TlKS3 (Cmc21, no. 36) / hybrid DFT (HSE06) / computed band gap 1.70 eV
Al3InPSb3 (Pmm2, no. 25) / DFT (r2SCAN) / lattice constant a 4.305 Å / lattice constant b 4.305 Å / lattice constant c 12.18 Å / density 4.353 g/cm³ / mean distance to the nearest neighbour 2.603 Å